Crystal; Case; Functional; Remark; Result
aqueous [Ru(CH4N2S)(H2O)5]³⁺; "octahedral, doublet, ligand bound by 1 S; ligand, in any protonation state: thiourea"; ωB97M-V/SMD//B3LYP-D4 with no outer waters; -; "HOMO energy -9.755 eV; LUMO energy (may be a diffuse state) -2.004 eV; continuum solvation energy -1795.3 kJ/mol; dipole moment (about the center of mass) 6.59 D"
amorphous In-Ga-Zn-O (In:Ga:Zn = 1:4:1); "O atom (bonded to 1 In and 2 Ga; 2.79 Å from the defect) at interstitial H (charge -1; as H on metal; nearest metals In at 1.9 Å, In at 2.0 Å, Zn at 2.8 Å, In at 2.9 Å and Ga at 3.2 Å)"; r2SCAN meta-GGA; "not checked against measurements; a learned potential made the glass; usually not the lowest form at this charge; without the cell's charged background, about 0.2 eV higher per unit of positive charge; with the core hole its sign may differ"; "initial-state O 1s binding-energy shift (relative to its element's mean in the defect-free film) -0.28 eV; initial-state O 1s binding-energy shift (relative to the same atom without the defect) -0.16 eV"
clean Mo(110); "reaction MoOCl4 → MoCl4* + O* at a full inhibitor layer of butylphosphonic acid (bound by BuPO3H2 → PC4H10O3* + ½ H2; 5.9 per nm²), 10 Pa gas pressure, 1.54 nm² cell"; transition-state theory on rev-vdW-DF2//r2SCAN+rVV10; "not checked against measurements; each molecule is taken to wait as the bound ion; from a constrained structure, not a true saddle; its electronic state is in doubt; other bonds change too; the adsorbed precursor is ionized, so this holds only at about one per cell; the final products' energy is unknown; the inhibitors move aside, over an unknown barrier; the top may be a constrained point on the way into the layer; with estimated vibrations"; "log10 of the net rate per site in s⁻¹, ignoring competing reactions (250 °C) -70.7; log10 of the net rate per site in s⁻¹, ignoring competing reactions (400 °C) -53.7; log10 of the net rate per site in s⁻¹, ignoring competing reactions (550 °C) -43.9"
the gas-phase dissociative electron attachment e⁻ + SiFClBrI → SiClBrI⁻ + F; -; CCSD(T)//ωB97X-D3(BJ); not checked against measurements; thermochemical threshold energy at 0 K 3.30 eV